DFT results

Within a mean-field microkinetic model on rev-vdW-DF2 (worse than guessing on published processes), thermal ALD of Mo on Mo(110) using bis(ethylbenzene)molybdenum followed by H2 (doses: 10 Pa for 2 s then 100 Pa for 10 s, with 5 s purges, PhEt: ethylbenzene) (remark: this model missed its lab check; the model has no sink for the precursor's carbon, so any that stays limits growth; no growth of Mo, with solid MoC favoured; that may be false, as this functional puts deposition too far uphill) is found to have a net number of Mo atoms deposited per unit area per cycle at 100 °C of 0.00 atoms/nm², a net number of Mo atoms deposited per unit area per cycle at 200 °C of 0.00 atoms/nm², a net number of Mo atoms deposited per unit area per cycle at 300 °C of 0.00 atoms/nm² and a net number of Mo atoms deposited per unit area per cycle at 400 °C of 0.0060 atoms/nm².